Computed values

Si-C bond-breaking step in wet etching of low-k SiCOH (modeled by the SiF3-CH3 cluster) by aqueous NH2O⁻, 3 further explicit waters, etchant at 1 mol/L, associative path | ωB97M-V/C-PCM//B3LYP-D4 (remark: this method missed its lab check) | Δ‡G at 25 °C (greatest increase from the reactants or any preceding local minimum) 139.5 kJ mol⁻¹ | base-10 logarithm of the per-bond Eyring rate in s⁻¹ at 25 °C and an etchant concentration of 1 mol L⁻¹ -11.7
aqueous cleavage of the Sn-O bond of Sn(OH)3-OGa(OH)2(H2O) (a cluster model of an oxide of In, Ga, Zn or Sn, such as IGZO or ITO) by HF, 3 further explicit waters, etchant at 1 mol/L, a path on which the metal first binds the new group | LC-ωPBE-D3(BJ)/SMD//B3LYP-D4 (remark: this method missed its lab check; the metal has fewer neighbors than in many solids, so may react far more easily than its film; the metal may hold too few waters; ωB97M-V's barriers on metals are below measured ones; forms with a further bridge, which can be much lower, were left out) | Δ‡G at 25 °C (greatest increase from the reactants or any preceding local minimum) 55.5 kJ mol⁻¹ | base-10 logarithm of the per-bond Eyring rate in s⁻¹ at 25 °C and an etchant concentration of 1 mol L⁻¹ 3.1
oxidation of the Ge–Si bond in GeH2(SiH3)-SiH3 (a cluster model of SiGe) by aqueous H2O2 in the presence of NH3, 3 further explicit waters, etchant at 1 mol/L, its parts already together, multistep oxidation | ωB97M-V/C-PCM//B3LYP-D4 (remark: this method missed its lab check; the vibrations don't confirm a saddle; ωB97M-V's barriers for Ge and SiGe are far above those from measured etch rates) | Δ‡G at 25 °C (greatest increase from the reactants or any preceding local minimum) 85.1 kJ mol⁻¹ | log10 of the pseudo-first-order Eyring rate constant per bond in s⁻¹ at 25 °C and 1 mol/L preassociated etchant -2.1
acidic hydrolysis of Si(NHSiH3)(OSiH3)(OH)-NHSiH3 (a SiON cluster model) at the Si-N bond by H3O⁺ in aqueous solution, 3 further explicit waters, etchant at 1 mol/L, an alternative to the lowest path found, associative path | ωB97M-V/SMD//B3LYP-D4 (remark: this method missed its lab check; ωB97M-V's Si-N barriers are far below those from measured etch rates) | Δ‡G at 25 °C (greatest increase from the reactants or any preceding local minimum) 52.6 kJ mol⁻¹
aqueous cleavage of the Si-O bond of Si(CH3)2-O in the ring Si(CH3)2O(SiH2O)2 (a cluster model of a low-k organosilicate) by HF, 3 further explicit waters, etchant at 1 mol/L, associative path | LC-ωPBE-D3(BJ)/SMD//B3LYP-D4 (remark: this method missed its lab check) | Δ‡G at 25 °C (greatest increase from the reactants or any preceding local minimum) 92.3 kJ mol⁻¹ | base-10 logarithm of the per-bond Eyring rate in s⁻¹ at 25 °C and an etchant concentration of 1 mol L⁻¹ -3.4
oxidation of the Ga–As bond in the GaAs cluster model Ga(OH)2(H2O)-AsH2 by H2O2 in aqueous solution, 3 further explicit waters, etchant at 1 mol/L, multistep oxidation | r2SCAN-D4/SMD//B3LYP-D4 (remark: this method missed its lab check; B3LYP-D4 and ωB97M-V disagree, so the saddle may be misplaced; the metal has fewer neighbors than in many solids, so may react far more easily than its film; the metal may hold too few waters; ωB97M-V's barriers on metals are below measured ones) | Δ‡G at 25 °C (greatest increase from the reactants or any preceding local minimum) 63.5 kJ mol⁻¹ | base-10 logarithm of the per-bond Eyring rate in s⁻¹ at 25 °C and an etchant concentration of 1 mol L⁻¹ 1.7
the aqueous oxidation of the Ga-N bond of Ga(OH)2(H2O)-NH2 (a cluster model of GaN) by H2O2, 3 further explicit waters, etchant at 1 mol/L, multistep oxidation | PBE0-D3(BJ)/SMD//B3LYP-D4 (remark: this method missed its lab check; the metal has fewer neighbors than in many solids, so may react far more easily than its film; the metal may hold too few waters; ωB97M-V's barriers on metals are below measured ones) | Δ‡G at 25 °C (greatest increase from the reactants or any preceding local minimum) 148.5 kJ mol⁻¹ | base-10 logarithm of the per-bond Eyring rate in s⁻¹ at 25 °C and an etchant concentration of 1 mol L⁻¹ -13.2
reaction Si(OH)3-OAl(OH)2(H2O) + HF + H3O⁺ (aqueous Si–O cleavage, Al silicate cluster model), 3 further explicit waters, etchant at 1 mol/L, its parts already together, an alternative to the lowest path found, associative path | LC-ωPBE-D3(BJ)/SMD//B3LYP-D4 (remark: this method missed its lab check; the metal has fewer neighbors than in many solids, so may react far more easily than its film; the metal may hold too few waters; forms with a further bridge, which can be much lower, were left out) | Δ‡G at 25 °C (greatest increase from the reactants or any preceding local minimum) 61.7 kJ mol⁻¹
Si–N bond-breaking reaction between OH⁻ and a cluster mimicking silicon nitride (Si(NH2)3-NHSiH3) under aqueous conditions, 3 further explicit waters, etchant at 1 mol/L, an alternative to the lowest path found, associative path | DLPNO-CCSD(T)/CBS//B3LYP-D4 plus ωB97M-V/SMD solvation (remark: this method missed its lab check; ωB97M-V's Si-N barriers are far below those from measured etch rates) | Δ‡G at 25 °C (greatest increase from the reactants or any preceding local minimum) 74.6 kJ mol⁻¹
the aqueous oxidation of the Si-Si bond of SiF3-Si(SiH3)3 (a cluster model of silicon) by H2O2, 3 further explicit waters, etchant at 1 mol/L, multistep oxidation | LC-ωPBE-D3(BJ)/SMD//B3LYP-D4 (remark: this method missed its lab check) | Δ‡G at 25 °C (greatest increase from the reactants or any preceding local minimum) 74.5 kJ mol⁻¹ | base-10 logarithm of the per-bond Eyring rate in s⁻¹ at 25 °C and an etchant concentration of 1 mol L⁻¹ -0.3
the aqueous cleavage of the Si-O bond of SiF-O at a corner of the cage Si4O6, whose other corners bear H (a cluster model of SiO2) by H3PO4, 3 further explicit waters, etchant at 1 mol/L, associative path | LC-ωPBE-D3(BJ)/SMD//B3LYP-D4 (remark: this method missed its lab check) | Δ‡G at 25 °C (greatest increase from the reactants or any preceding local minimum) 36.7 kJ mol⁻¹ | base-10 logarithm of the per-bond Eyring rate in s⁻¹ at 25 °C and an etchant concentration of 1 mol L⁻¹ 6.4
neutral aqueous hydrolysis of GeH2(OH)–SiH3 (a cluster mimicking SiGe) at the Ge–Si bond, 3 further explicit waters, in pure water, an alternative to the lowest path found, direct path with no adduct | ωB97M-V/SMD//B3LYP-D4 (remark: this method missed its lab check; ωB97M-V's barriers for Ge and SiGe are far above those from measured etch rates) | Δ‡G at 25 °C (greatest increase from the reactants or any preceding local minimum) 171.2 kJ mol⁻¹
oxidation of the Si–Sn bond in the SiGeSn cluster model SiH3-SnH3 by H2O2 in aqueous solution, 3 further explicit waters, etchant at 1 mol/L, multistep oxidation | DLPNO-CCSD(T)/CBS//B3LYP-D4 plus ωB97M-V/SMD solvation (remark: this method missed its lab check) | Δ‡G at 25 °C (greatest increase from the reactants or any preceding local minimum) 121.4 kJ mol⁻¹ | base-10 logarithm of the per-bond Eyring rate in s⁻¹ at 25 °C and an etchant concentration of 1 mol L⁻¹ -8.5
the aqueous cleavage of the Si-O bond of Si(CH3)2F-OSiH3 (a cluster model of a low-k organosilicate) by F⁻, 3 further explicit waters, etchant at 1 mol/L, associative path | ωB97M-V/C-PCM//B3LYP-D4 (remark: this method missed its lab check) | Δ‡G at 25 °C (greatest increase from the reactants or any preceding local minimum) 71.5 kJ mol⁻¹ | base-10 logarithm of the per-bond Eyring rate in s⁻¹ at 25 °C and an etchant concentration of 1 mol L⁻¹ 0.3
the aqueous cleavage of the B-N bond of B(OH)2-NHBH2 (a cluster model of boron nitride) by water (helped by H3PO4), 3 further explicit waters, etchant at 1 mol/L, associative path | r2SCAN-D4/SMD//B3LYP-D4 (remark: this method missed its lab check) | Δ‡G at 25 °C (greatest increase from the reactants or any preceding local minimum) 65.9 kJ mol⁻¹ | base-10 logarithm of the per-bond Eyring rate in s⁻¹ at 25 °C and an etchant concentration of 1 mol L⁻¹ 1.2
Si–O scission (cluster: Si(CH3)3-OSiH3, model for: low-k OSG, etchant: H2SO4, solvent: water), 3 further explicit waters, etchant at 1 mol/L, its parts already together, direct path with no adduct | PBE0-D3(BJ)/SMD//B3LYP-D4 (remark: this method missed its lab check) | Δ‡G at 25 °C (greatest increase from the reactants or any preceding local minimum) 98.7 kJ mol⁻¹ | log10 of the pseudo-first-order Eyring rate constant per bond in s⁻¹ at 25 °C and 1 mol/L preassociated etchant -4.5
neutral aqueous hydrolysis of GeH(GeH3)(SiH3)–SiH3 (a cluster mimicking SiGe) at the Ge–Si bond, 3 further explicit waters, in pure water, direct path with no adduct | r2SCAN-D4/SMD//B3LYP-D4 (remark: this method missed its lab check; ωB97M-V's barriers for Ge and SiGe are far above those from measured etch rates) | Δ‡G at 25 °C (greatest increase from the reactants or any preceding local minimum) 200.6 kJ mol⁻¹ | decadic logarithm of the Eyring–Polanyi rate per bond in s⁻¹ at 25 °C in neat water -22.3
Si–N bond cleavage in the silicon nitride cluster model Si(NH2)2(OH)-NHSiH3 by HF with H3PO4 in aqueous solution, 3 further explicit waters, etchant at 1 mol/L, its parts already together, associative path | PBE0-D3(BJ)/SMD//B3LYP-D4 (remark: this method missed its lab check; the vibrations don't confirm a saddle; probably overstates the barrier, as another protonated group would leave first; ωB97M-V's Si-N barriers are far below those from measured etch rates) | activation free energy at 25 °C (largest rise from the reactants or any earlier minimum, on or off the pathway) 67.2 kJ mol⁻¹ | log10 of the pseudo-first-order Eyring rate constant per bond in s⁻¹ at 25 °C and 1 mol/L preassociated etchant 1.0
the aqueous cleavage of the Sn-O bond of Sn(OH)3-OZn(OH)(H2O)2 (a cluster model of an oxide of In, Ga, Zn or Sn, such as IGZO or ITO) by F⁻, 3 further explicit waters, etchant at 1 mol/L, a path on which the metal first binds the new group | PBE0-D3(BJ)/SMD//B3LYP-D4 (remark: this method missed its lab check; the metal has fewer neighbors than in many solids, so may react far more easily than its film; the metal may hold too few waters; ωB97M-V's barriers on metals are below measured ones; forms with a further bridge, which can be much lower, were left out) | Δ‡G at 25 °C (greatest increase from the reactants or any preceding local minimum) 49.8 kJ mol⁻¹ | base-10 logarithm of the per-bond Eyring rate in s⁻¹ at 25 °C and an etchant concentration of 1 mol L⁻¹ 4.1
the aqueous cleavage of the Si-O bond of Si(OH)3-OSi(OH)3 (a cluster model of SiO2) by HF, 3 further explicit waters, etchant at 1 mol/L, an alternative to the lowest path found, associative path | DLPNO-CCSD(T)/CBS//B3LYP-D4 plus ωB97M-V/SMD solvation (remark: this method missed its lab check) | Δ‡G at 25 °C (greatest increase from the reactants or any preceding local minimum) 77.4 kJ mol⁻¹
aqueous Ga-O scission with HF as the etching species (Ga(OH)2(H2O)-OGa(OH)2(H2O) cluster for Ga2O3), 3 further explicit waters, etchant at 1 mol/L, a path on which the metal first binds the new group | r2SCAN-D4/SMD//B3LYP-D4 (remark: this method missed its lab check; the metal has fewer neighbors than in many solids, so may react far more easily than its film; the metal may hold too few waters; ωB97M-V's barriers on metals are below measured ones; forms with a further bridge, which can be much lower, were left out) | Δ‡G at 25 °C (greatest increase from the reactants or any preceding local minimum) 31.0 kJ mol⁻¹ | base-10 logarithm of the per-bond Eyring rate in s⁻¹ at 25 °C and an etchant concentration of 1 mol L⁻¹ 7.4
acid hydrolysis of the Si–N bond in the silicon nitride cluster model Si(OH)3-NH2 by H3O⁺ in aqueous solution, 3 further explicit waters, etchant at 1 mol/L, associative path | LC-ωPBE-D3(BJ)/SMD//B3LYP-D4 (remark: this method missed its lab check; ωB97M-V's Si-N barriers are far below those from measured etch rates) | Δ‡G at 25 °C (greatest increase from the reactants or any preceding local minimum) 31.0 kJ mol⁻¹ | base-10 logarithm of the per-bond Eyring rate in s⁻¹ at 25 °C and an etchant concentration of 1 mol L⁻¹ 7.4
Si–N bond rupture upon H2SO4 attack on the silicon nitride model compound Si(NH2)3-N(SiH3)2 in aqueous media, 3 further explicit waters, etchant at 1 mol/L, its parts already together, an alternative to the lowest path found, associative path | PBE0-D3(BJ)/SMD//B3LYP-D4 (remark: this method missed its lab check; ωB97M-V's Si-N barriers are far below those from measured etch rates) | Δ‡G at 25 °C (greatest increase from the reactants or any preceding local minimum) 76.5 kJ mol⁻¹
Si–N bond rupture upon HCl attack on the silicon nitride model compound SiF3-NHSiH3 in aqueous media, 3 further explicit waters, etchant at 1 mol/L, its parts already together, associative path | PBE0-D3(BJ)/SMD//B3LYP-D4 (remark: this method missed its lab check; ωB97M-V's Si-N barriers are far below those from measured etch rates) | activation free energy at 25 °C (largest rise from the reactants or any earlier minimum, on or off the pathway) 63.8 kJ mol⁻¹ | log10 of the pseudo-first-order Eyring rate constant per bond in s⁻¹ at 25 °C and 1 mol/L preassociated etchant 1.6
Si-O bond-breaking step in wet etching of low-k SiCOH (modeled by the Si(OSiH3)2(CH3)-OSiH3 cluster) by aqueous H2F3⁻, 3 further explicit waters, etchant at 1 mol/L, associative path | PBE0-D3(BJ)/SMD//B3LYP-D4 (remark: this method missed its lab check) | Δ‡G at 25 °C (greatest increase from the reactants or any preceding local minimum) 76.1 kJ mol⁻¹ | base-10 logarithm of the per-bond Eyring rate in s⁻¹ at 25 °C and an etchant concentration of 1 mol L⁻¹ -0.5
the aqueous oxidation of the Ge-Ge bond of Ge(GeH3)2F-GeH3 (a cluster model of germanium) by peracetic acid, 3 further explicit waters, etchant at 1 mol/L, one-step oxidation | ωB97M-V/C-PCM//B3LYP-D4 (remark: this method missed its lab check; probably too high, as this functional overestimates saddles with a long O-O bond; ωB97M-V's barriers for Ge and SiGe are far above those from measured etch rates) | Δ‡G at 25 °C (greatest increase from the reactants or any preceding local minimum) 143.7 kJ mol⁻¹ | base-10 logarithm of the per-bond Eyring rate in s⁻¹ at 25 °C and an etchant concentration of 1 mol L⁻¹ -12.4
Ge-Si hydrolysis aided by H2NCH2CH2NH2 (aqueous, SiGe modeled as the cluster GeH2(SiH3)-SiH3), 3 further explicit waters, etchant at 1 mol/L, direct path with no adduct | ωB97M-V/C-PCM//B3LYP-D4 (remark: this method missed its lab check; rough, as its top isn't a saddle; ωB97M-V's barriers for Ge and SiGe are far above those from measured etch rates) | Δ‡G at 25 °C (greatest increase from the reactants or any preceding local minimum) 149.7 kJ mol⁻¹ | base-10 logarithm of the per-bond Eyring rate in s⁻¹ at 25 °C and an etchant concentration of 1 mol L⁻¹ -13.4
oxidative reaction between the HO2⁻ ion and the Si–H bond of Si(SiH3)2(OH)–H (a molecular model of silicon) in aqueous medium, 3 further explicit waters, etchant at 1 mol/L, multistep oxidation | ωB97M-V/SMD//B3LYP-D4 (remark: this method missed its lab check) | Δ‡G at 25 °C (greatest increase from the reactants or any preceding local minimum) 62.1 kJ mol⁻¹ | base-10 logarithm of the per-bond Eyring rate in s⁻¹ at 25 °C and an etchant concentration of 1 mol L⁻¹ 1.9 | log10 of the bimolecular Eyring rate constant per bond (L mol⁻¹ s⁻¹, 25 °C, dilute limit) 4.2
reaction of the In2O3 model cluster In(OH)2(H2O)-OIn(OH)2(H2O) with two molecules of HF in water that breaks the In–O bond, 3 further explicit waters, etchant at 1 mol/L, its parts already together, a path on which the metal first binds the new group | LC-ωPBE-D3(BJ)/SMD//B3LYP-D4 (remark: this method missed its lab check; the metal has fewer neighbors than in many solids, so may react far more easily than its film; the metal may hold too few waters; ωB97M-V's barriers on metals are below measured ones; forms with a further bridge, which can be much lower, were left out) | Δ‡G at 25 °C (greatest increase from the reactants or any preceding local minimum) 37.9 kJ mol⁻¹ | log10 of the pseudo-first-order Eyring rate constant per bond in s⁻¹ at 25 °C and 1 mol/L preassociated etchant 6.1
the aqueous cleavage of the Si-C bond of SiF3-CH3 (a cluster model of a low-k organosilicate) by water, no further explicit waters, etchant at 1 mol/L, direct path with no adduct | ωB97M-V/SMD//B3LYP-D4 (remark: this method missed its lab check) | Δ‡G at 25 °C (greatest increase from the reactants or any preceding local minimum) 194.2 kJ mol⁻¹ | decadic logarithm of the Eyring–Polanyi rate per bond in s⁻¹ at 25 °C in neat water -21.2
Si-N bond breaking in silicon nitride (modeled by the cluster Si(NH2)2F-NHSiH3) by an aqueous F⁻/NH4⁺ etchant, 3 further explicit waters, etchant at 1 mol/L, its parts already together, associative path | LC-ωPBE-D3(BJ)/SMD//B3LYP-D4 (remark: this method missed its lab check; probably overstates the barrier, as another protonated group would leave first; ωB97M-V's Si-N barriers are far below those from measured etch rates) | activation free energy at 25 °C (largest rise from the reactants or any earlier minimum, on or off the pathway) 42.0 kJ mol⁻¹ | log10 of the pseudo-first-order Eyring rate constant per bond in s⁻¹ at 25 °C and 1 mol/L preassociated etchant 5.4
neutral aqueous hydrolysis of Al(OH)2(H2O)–OAl(OH)2(H2O) (a cluster mimicking Al2O3) at the Al–O bond, 3 further explicit waters, in pure water, hydrolysis | r2SCAN-D4/SMD//B3LYP-D4 (remark: this method missed its lab check; the metal has fewer neighbors than in many solids, so may react far more easily than its film; the metal may hold too few waters; ωB97M-V's barriers on metals are below measured ones; forms with a further bridge, which can be much lower, were left out) | Δ‡G at 25 °C (greatest increase from the reactants or any preceding local minimum) 32.6 kJ mol⁻¹ | decadic logarithm of the Eyring–Polanyi rate per bond in s⁻¹ at 25 °C in neat water 7.1